DFT results

1. MnAl₃As₄ (space group P4̄3m, No. 215): r2SCAN meta-GGA largest atomic magnetic moment 3.91 Bohr magnetons, saturation magnetic polarisation J_s 0.25 T, magnitude of the spin polarization at the Fermi level 100 %, E(lowest non-FM order) − E(FM) 9 meV per magnetic atom
2. Hf₄Mo₄Re₃Cu (space group P3m1, No. 156): r2SCAN meta-GGA G 72 GPa, Young modulus 195 GPa
3. Sr4Ca2Pb2Mg3NiW4O24 (space group P-1): r2SCAN meta-GGA G 74 GPa, Young modulus 190 GPa
4. Ag₃RhS₃ (space group R3̄c, No. 167): HSE06 hybrid DFT computed direct band gap 1.85 eV, computed band gap with SOC 1.45 eV, density 5.86 g/cc, energy above the lowest-energy combination of other phases 54 meV per atom